Calculated properties

Within r2SCAN, the H-vacancy pair (H_i–V_Si) in α-quartz silica (space group P3221, no. 154) (spin state with total moment 1 μB for defect charge -2 and 0 μB for defect charge -3, metastable form of the defect at charge -3) (remark: one charge is never the lowest (negative U); an unsure charge correction; such energies were too low in their lab check) is found to have a vertical absorption energy for exciting an electron from the defect at charge -3 to the conduction band of 3.05 eV and a vertical emission energy for radiative hole capture at charge state -3 of 3.55 eV.
Within RPBE//rev-vdW-DF2, the reaction SiH3CH3* → SiH2CH3* + H* on Si-terminated PtSi(011) (axes b < a < c) precovered with 6.3 Cl per nm² (1.58 nm² cell) (remark: the surface itself rearranges) is found to have a reverse activation energy relative to the separately adsorbed products of 0.46 eV and an Ea,app (from the gas-phase reactant) of 1.41 eV.